Calculated properties

When SiC [F-43m] (in shear on (110) along [001], other stresses relaxed) is calculated with DFT (r2SCAN), the distance between the Si-C neighbours that the load stretches most (at 0% shear strain) is 1.886 Å, the distance between the Si-C neighbours that the load stretches most (at 1.4% shear strain) is 1.894 Å, the distance between the Si-C neighbours that the load stretches most (at 3.5% shear strain) is 1.907 Å, the distance between the Si-C neighbours that the load stretches most (at 7% shear strain) is 1.933 Å, the distance between the Si-C neighbours that the load stretches most (at 10.5% shear strain) is 1.961 Å and the distance between the Si-C neighbours that the load stretches most (at 14% shear strain) is 1.995 Å.